scalar-relativistic r²SCAN run on free pair of neutral titanium and copper atoms, lowest electronic state found, spin-unrestricted finished: net number of unpaired electrons at 0.2 Å = 3, net number of unpaired electrons at 0.25 Å = 3, net number of unpaired electrons at 0.3 Å = 3, net number of unpaired electrons at 0.35 Å = 1, net number of unpaired electrons at 0.4 Å = 1, net number of unpaired electrons at 0.45 Å = 1
scalar-relativistic PBE0 run on free pair of neutral lithium and rhenium atoms, lowest electronic state found, spin-unrestricted (remark: unlike r2SCAN's) finished: net number of unpaired electrons at 0.9 Å = 2, net number of unpaired electrons at 1 Å = 2, net number of unpaired electrons at 1.5 Å = 4
scalar-relativistic PBE0 run on an isolated pair of neutral Ru and W atoms, lowest electronic state found, spin-unrestricted (remark: unlike r2SCAN's) finished: net number of unpaired electrons at 0.6 Å = 2
scalar-relativistic r²SCAN run on free pair of neutral argon and tellurium atoms, lowest electronic state found, spin-unrestricted finished: net number of unpaired electrons at 0.25 Å = 2, net number of unpaired electrons at 0.3 Å = 2, net number of unpaired electrons at 0.35 Å = 2, net number of unpaired electrons at 0.4 Å = 2, net number of unpaired electrons at 0.45 Å = 2, net number of unpaired electrons at 0.5 Å = 2